With DFT (r2SCAN), we obtain for an O atom (bonded to 3 Ga at 1.86 to 1.87 Å) in amorphous In-Ga-Zn oxide (In:Ga:Zn = 1:4:1) (defect-free, quenched sample 5) (remark: such values missed their lab check; a learned potential made the glass) a C_Q(¹⁷O) of 6.01 MHz and an EFG tensor asymmetry of 0.35.

Calculations on an O atom (bonded to 3 Ga; 2.73 Å from the defect) at interstitial H (charge +1; as a hydroxyl; nearest metals Ga at 2.5 Å, In at 2.6 Å, In at 2.9 Å, Ga at 3.1 Å and Ga at 3.2 Å) in amorphous In-Ga oxide (In:Ga = 1:1) with LAK on r²SCAN geometries (remark: such values missed their lab check; a learned potential made the glass) yield a C_Q(¹⁷O) of 3.66 MHz.

Calculations on Pt impurity in TiSi (titanium monosilicide) [Pnma, No. 62] (Δμ_i ≤ 0 and vacancy E_f ≥ 0 as the only bounds on the rich limits, no limits from other compounds) with PBEsol on r²SCAN geometries (remark: not checked against measurements) yield an equilibrium E_a for interstitial diffusion from the ground-state site, Ti-rich of 5.75 eV and an equilibrium E_a for interstitial diffusion from the ground-state site, Si-rich of 4.53 eV.

With r²SCAN-D4/SMD//B3LYP-D4 with 12 explicit outer waters, we obtain for the aqueous equilibrium [Pb(C6H4O2)(H2O)2] + C6H4O2²⁻ ⇌ [Pb(C6H4O2)2]²⁻ + 2 H2O (ligand, in any protonation state: catecholate) (remark: the same calculation in ωB97M-V/SMD missed its lab check; the method's mean absolute error on like measurements is 2.9 log units) a base-10 logarithm of the binding constant K at 25 °C of 6.1.